Q: What does RPBE-D3(0) on r2SCAN+rVV10 geometries give for one Se atom on free-standing monolayer h-BN with a four-atom hole (one N and its three neighbours) whose 6 rim atoms each carry one H (remark: barely checked against measurements)?
A: The binding energy (at its deepest site, against the free atom, positive if bound) is 0.68 eV and the energy relative to an adatom on the pristine sheet (at its deepest site) is -0.27 eV.

Task: estimate the CCSD(T)//ωB97X-D3(BJ) result for the addition reaction MoOCl3 + N2H4 → Mo(NH2NH)(OH)Cl3 in the gas phase (remark: not checked against measurements; its basis overbinds saddles with such heavy atoms, so the barrier is probably too low).
Answer: activation enthalpy at 298 K (from separated reactants, doublet path) 43.5 kJ/mol

Task: estimate the DFT (r2SCAN) result for an O vacancy with added H near the interface of orthorhombic Hf0.5Zr0.5O2(100) on amorphous SiO2 (5.7 Å into the amorphous SiO2 from interface 1) (remark: one site in one model; includes a wider rearrangement of the stack; not checked against measurements).
Answer: binding energy (positive if bound) relative to interstitial H 2.8 Å into the amorphous SiO2 (Fermi level at mid-gap of orthorhombic Hf0.5Zr0.5O2) 0.42 eV

Task: estimate the RPBE//rev-vdW-DF2 result for HCOO adsorbed on Mo(321) with a precoverage of 3.0 (CH3)3CN nm⁻² (simulation cell of 1.67 nm² in the surface plane) (remark: the same calculation in rev-vdW-DF2 missed its lab check on clean surfaces; the layer rearranges into a higher form than its reference, and a lower one may exist; the layer has a lower arrangement that the search missed; the search may have missed a lower arrangement of the layer).
Answer: formation energy (against H2O(g), CH4(g) and H2(g)) 1.04 eV

Q: What does B2GP-PLYP-D3(BJ)//ωB97X-D3(BJ) give for gaseous YPhCl2 (name: dichloro(phenyl)yttrium) (remark: not checked against measurements)?
A: The vertical ionization energy is 9.27 eV, the adiabatic ionization energy (the cation is rearranged) is 7.75 eV, the vertical electron affinity is 0.93 eV, the adiabatic electron affinity (the anion is rearranged) is 1.26 eV and the anion vertical detachment energy (the anion is rearranged) is 1.46 eV.

Task: estimate the result of a mean-field microkinetic model on rev-vdW-DF2 (worse than guessing on published processes) for thermal ALD of NiAl on Al-terminated NiAl(100) from Ni(dmap)2, then Al(CH3)2Cl, then H2 (doses: 10 Pa for 2 s then 100 Pa for 10 s then 100 Pa for 10 s, with 5 s purges, dmap: 1-dimethylamino-2-propoxide) (remark: this model missed its lab check; growth from the precursor alone may be false; the precursor already loosens a ligand as it lands; the model has no sink for the precursor's carbon, so any that stays limits growth; saturation is unsure, as dense layers rebuild the surface; by-products leave only because the model's crowding weakens their binding; unlimited, CVD-like growth from an endless supply of gas, off the film's composition).
Answer: net Al growth per cycle (400 °C) 450 atoms/nm² and net Ni growth per cycle (400 °C) 120000 atoms/nm²

Task: estimate the rev-vdW-DF2 result for the band of the C-C stretch of CH3 bonded to C (mixed with the rock of CH3 bonded to C; the higher in wavenumber of 2 such; 2 modes per cell) at the reacting site after the step O-H* + Hf(OEt)4 → O-Hf(OEt)3* + EtOH on hydroxylated (101) face of α-cristobalite SiO2 with 4.9 OH nm⁻² present as single silanols (lateral cell size 1.6 nm²) (remark: not checked against measurements; the product may have lower forms).
Answer: infrared intensity (per cell, field normal to the surface) 33 km/mol

Q: What does PBEsol on r2SCAN geometries give for one impact of a neutral 25 eV Ne atom on initially clean buckled-dimer Si(100)-p(2×2) with 13.5 F atoms added per nm² (along the normal, aimed 0.1 Å from the highest Si atom, closest distance of the line 1.30 Å to F 0.8 Å above the top and 1.50 Å to F 0.6 Å above the top, with the slab at 0 K, when the force on the projectile is greatest) (remark: not checked against measurements; one trajectory, not a mean)?
A: The potential energy (relative to the slab at rest and the projectile far away) is 15.11 eV.